Simulation summary

Compound & Symmetry & Case & Functional & Remark & Work function [eV] \\
\hline
PtRhGe2 (010) surface & Pmn21 & 11.1-Å-thick slab & hybrid DFT (HSE06) & - & 4.7 \\
Sn2Pd3Mg2 (11-20) surface & R3m & 4.5-Å-thick slab & DFT (r2SCAN) & - & 4.1 \\
Sn4CuCo2 (10-11) surface & R-3m & 7.0-Å-thick slab & r2SCAN+rVV10 & - & 4.5 \\
Ca2FeO3Br & P4/nmm & sheet, 1 layer & r2SCAN+D3(BJ) & not the ground state & 4.8 \\
Ti5Ga3 & I4/mcm & (101) surface, 8.9 Å film & hybrid DFT (HSE06) & - & 3.9 \\
Pt2TaMg (110) surface & P4/mmm & 10.1-Å-thick slab & DFT (r2SCAN) & - & 4.5 \\
Pd2ZrSb (10-10) surface & P63/mmc & 11.5-Å-thick slab & DFT (PBEsol) & - & 4.0 \\
Co5Ru2 & - & slab model of the (0001) surface, t_film ≈ 14 Å, surface ∥ parent {111}_cubic, outermost Ru → Cu & MS1 & - & 4.5 \\
Rh5Mg4Ge (110) surface & P4/mmm & 4.3-Å-thick slab & DFT (r2SCAN) & - & 4.1 \\
NiYGe2 (001) surface & Cmcm & 6.2-Å-thick slab & hybrid DFT (HSE06) & - & 4.2 \\
Hf3MgN (110) surface & Cmcm & 9.4-Å-thick slab & BEEF-vdW & - & 3.5 \\
Sc2W2C3 & C2/m & (001) surface, 10.3 Å film & DFT (r2SCAN) & - & 4.4 \\
Zr6CuAs2 & P-62m & (10-10) surface, 19.2 Å film & DFT (PBEsol) & - & 3.7 \\
Ag2V2TiS6 & C2/m & (010) surface, 9.9 Å film & DFT (r2SCAN) & - & 5.1 \\
Hf2GaN & P63/mmc & (10-10) surface, 11.0 Å film & r2SCAN+SOC & - & 4.0 \\
Ag4Al & I4/m & (100) surface, 9.5 Å film & DFT (r2SCAN) & - & 4.0 \\
GaPdZr2 (110) surface & P4/mmm & 8.5-Å-thick slab & hybrid DFT (HSE06) & - & 3.8 \\
Sn2HgS3 & I4/mmm & (001) surface, 17.7 Å film & DFT (LDA) & doubtful & 4.4 \\
Al3CuNi4 (110) surface & P4/mmm & 4.1-Å-thick slab & DFT (LDA) & - & 4.7 \\
PdGdSb (10-10) surface & P63mc & 7.9-Å-thick slab & DFT (PBEsol) & - & 4.5 \\
InCu4Pd7 (001) surface & P-1 & 13.2-Å-thick slab & WC & - & 4.9 \\
FeIr2Rh & I4/mmm & (100) surface, 5.7 Å film & HSE03 & - & 4.9 \\
AlRu3Nb2 (110) surface & P4/mmm & 6.6-Å-thick slab & WC & - & 4.4 \\
In2Ti2N (11-20) surface & R-3m & 6.2-Å-thick slab & DFT (r2SCAN) & - & 3.7 \\